First-principles data

HSE06 with spin-orbit coupling run on alpha-ZnP2O6 [C2/c] finished: theoretical energy gap = 7.1 eV
DD-RSH-CAM with spin-orbit coupling run on Cu2MgSiTe4 [#121] finished: theoretical energy gap = 1.6 eV